Calculated properties

* Nb4BCS2 (space group P-3m1): PBEsol a-axis length 3.298 Å, c-axis length 11.50 Å, theoretical density 7.028 g/cm^3, mean NN distance 2.305 Å